First-principles data

Q: What does DFT (r2SCAN) give for Lu2Hf3ZrC3N3 [Pmma, #51]?
A: The ΔEf is -1.6 eV per atom.

Q: What does r2SCAN+rVV10 give for Mg2SnSe2I2 [R-3m]?
A: The ΔEf is -1.0 eV per atom.

Task: estimate the r2SCAN+rVV10 result for NaCr4Tc(CO)20(C2HNF2)3(CN)F2 [P1, #1].
Answer: ΔEf -0.7 eV per atom

Q: What does r2SCAN+D4 give for HgMo2O7 [Cmc21, #36]?
A: The ΔEf is -1.7 eV per atom.

Q: What does DFT (r2SCAN) give for dolomite-type SrSn(BO3)2?
A: The ΔEf is -2.6 eV per atom.

Task: estimate the DFT (r2SCAN) result for MnRu2Te [Fm-3m].
Answer: ΔEf 0.0 eV per atom

Task: estimate the r2SCAN+rVV10 result for Cs2RbAl2AsSe3 [P21/m, #11].
Answer: ΔEf -1.2 eV per atom

Task: estimate the DFT (r2SCAN) result for RhIr2Pt4 [R-3m, #166].
Answer: ΔEf 0.0 eV per atom

Q: What does r2SCAN+U give for Ba6Mn5V2O3(PO4)(P2O7)5 [P1]?
A: The ΔEf is -2.8 eV per atom.

Task: estimate the DFT (r2SCAN) result for Rh2InPb [Fm-3m].
Answer: ΔEf -0.2 eV per atom

Q: What does r2SCAN+rVV10 give for In4SiTe4 [Pa-3, #205]?
A: The ΔEf is -0.3 eV per atom.

Q: What does r2SCAN+rVV10 give for Na3CuTe2 [I4132, #214]?
A: The ΔEf is -0.8 eV per atom.

Q: What does r2SCAN+U give for TiWO5 [Pnma, #62]?
A: The ΔEf is -2.6 eV per atom.

Q: What does DFT (PBEsol) give for TiCoSi [Pnma, #62]?
A: The ΔEf is -0.9 eV per atom.

Q: What does r2SCAN+U give for Fe3(AsO3)(AsO4)2 [P1, #1]?
A: The ΔEf is -1.4 eV per atom.

Task: estimate the DFT (r2SCAN) result for Hf8Ti24CuC20S16 [R3m].
Answer: ΔEf -1.3 eV per atom

Task: estimate the r2SCAN+rVV10 result for Ac3TlO [Pm-3m].
Answer: ΔEf -1.4 eV per atom

Task: estimate the DFT (r2SCAN) result for Ta6Ir7Ge2As5 [P1, #1].
Answer: ΔEf -0.6 eV per atom

Q: What does r2SCAN+rVV10 give for Ca3La2Cu6 [R-3m, #166]?
A: The ΔEf is -0.1 eV per atom.

Task: estimate the DFT (r2SCAN) result for ordered In1.75Ga0.25O3 [R-3, #148].
Answer: ΔEf -1.9 eV per atom

Task: estimate the r2SCAN+rVV10 result for Ba2PtH4 [Pmmn, #59].
Answer: ΔEf -0.7 eV per atom

Q: What does DFT (r2SCAN) give for Cu6Au3Be2Zn4 [Immm, #71]?
A: The ΔEf is -0.1 eV per atom.

Task: estimate the optB88-vdW result for TaNi2Te2 [Pnma, #62].
Answer: ΔEf -0.3 eV per atom

Task: estimate the r2SCAN+rVV10 result for ReTe2 [P-1, #2].
Answer: ΔEf -0.1 eV per atom